First-principles data

Calculations on Li2Al2TeSe3 (C2) with HSE06 yield an ω_max(Γ) of the simulation cell of 377.7 cm^-1 and a ΔH_mix relative to LiAlSe2 (I-42d) and LiAlTe2 (I-42d) of 10.21 meV atom⁻¹. With r2SCAN, we obtain for CsRbHfBr4I2 (Cm) an ω_max(Γ) of the simulation cell of 195.2 cm^-1 and a ΔH_mix relative to Rb2HfBr4I2 (C2/m) and Cs2HfBr4I2 (C2/m) of 2.537 meV atom⁻¹. Calculations on Ga2S2Te (I41md) with PBEsol yield an ω_max(Γ) of the simulation cell of 376.5 cm^-1. With r2SCAN, we obtain for Mg2Bi2S4IBr (#8) an ω_max(Γ) of the simulation cell of 311.9 cm^-1 and a ΔH_mix relative to MgBiS2Br (C2/m) and MgBiS2I (C2/m) of -2.603 meV atom⁻¹.